DFT results

Within r2SCAN, ScZrAu (space group Cmcm) is found to have a Sc 3d orbital occupancy per atom of 1.8, an occupied Sc 3d band center relative to the Fermi level of -1.89 eV, a Zr 4d orbital occupancy per atom of 3.2, an occupied Zr 4d band center relative to the Fermi level of -1.48 eV, an Au 5d orbital occupancy per atom of 9.6 and an occupied Au 5d band center relative to the Fermi level of -5.19 eV.
AgMnPO4 (space group P-1) was studied in r2SCAN+U, where its O 2p orbital occupancy per atom equals 5.1 and its mean energy of the filled oxygen 2p states measured from the valence band edge equals -4.21 eV.